We ran r²SCAN on Sr3Os2MnO9 (Cmcm) and found that its net spin moment is 0.00 Bohr magnetons per atom.
When a sheet of WVSe4 is calculated with GGA-PBEsol, the net spin moment is 0.12 Bohr magnetons per atom.
When K2CrI6O18 (P-1) is calculated with r²SCAN, the net spin moment is 0.07 Bohr magnetons per atom.
We ran PBE+U on K2NiO2 (I4/mmm) (-3% biaxial strain in the (001) plane, other dimensions held) and found that its net spin moment is 0.40 Bohr magnetons per atom.
We ran TPSS on SrBiFeMnO6 (R3) and found that its net spin moment is 0.80 Bohr magnetons per atom.
When Na2MnO2F (C2/m) is calculated with r²SCAN, the net spin moment is 0.00 Bohr magnetons per atom.
We ran AM05 on Sr2HfMnO6 (P4/mmm) (starting from the P4/mmm structure) (remark: not the ground state) and found that its net spin moment is 0.30 Bohr magnetons per atom.
We ran LDA on γ-Fe2SiO4 and found that its net spin moment is 1.14 Bohr magnetons per atom.
We ran GGA-PBEsol on CrFePtNi (Pmm2) and found that its net spin moment is 0.00 Bohr magnetons per atom.
When MnTe (P63/mmc) (sheared by +0.75% between the [0001] and [1-100] axes) is calculated with LDA (VWN), the net spin moment is 0.00 Bohr magnetons per atom.
When Mn3ZnN (Pm-3m) is calculated with r²SCAN, the net spin moment is 2.04 Bohr magnetons per atom.
When BaV3O7 (Pmmn) is calculated with PBE+U, the net spin moment is 0.27 Bohr magnetons per atom.